Simulation summary

r2SCAN gives orthorhombic intermetallic Hf3Ni5 (No. 63) a colour CIELAB (L*) of 81, a colour CIELAB (a*) of -1, a colour CIELAB (b*) of 3 and a colour CIELAB (C*) of 3.